Calculations on Pt3Bi2 (R-3m) with r2SCAN+rVV10 yield a theoretical density of 15.77 g cm⁻³, an energy relative to competing phases of 39 meV atom⁻¹, a cohesive energy of 4.87 eV atom⁻¹ and an electronic DOS g(E_F) of 0.38 per eV per atom.
With r2SCAN+rVV10, we obtain for Y2CI2 (R-3m) a theoretical density of 5.47 g cm⁻³, an energy relative to competing phases of -7 meV atom⁻¹ and a cohesive energy of 5.07 eV atom⁻¹.
With r2SCAN, we obtain for TiMo3B4 (Amm2) a theoretical density of 7.67 g cm⁻³, an energy relative to competing phases of 5 meV atom⁻¹, a cohesive energy of 6.48 eV atom⁻¹ and an electronic DOS g(E_F) of 0.45 per eV per atom.
Calculations on NaSrLaBr6 (P3) with r2SCAN yield a theoretical density of 4.57 g cm⁻³, an energy relative to competing phases of 5 meV atom⁻¹ and a cohesive energy of 3.87 eV atom⁻¹.
With PBEsol, we obtain for SrRhSn (Pnma) a theoretical density of 7.43 g cm⁻³ and an electronic DOS g(E_F) of 0.72 per eV per atom.
Calculations on CuZr3Te6 (P-31m) (no spin) with r2SCAN yield a theoretical density of 6.55 g cm⁻³, a cohesive energy of 4.36 eV atom⁻¹ and an electronic DOS g(E_F) of 0.348 per eV per atom.
With r2SCAN, we obtain for Zr5Ge3B (P-1) a theoretical density of 6.90 g cm⁻³, an energy relative to competing phases of 151 meV atom⁻¹, a cohesive energy of 5.91 eV atom⁻¹ and an electronic DOS g(E_F) of 0.61 per eV per atom.
With r2SCAN, we obtain for AuAgCs3I5 (Cc) a theoretical density of 4.89 g cm⁻³, an energy relative to competing phases of 51 meV atom⁻¹ and a cohesive energy of 2.59 eV atom⁻¹.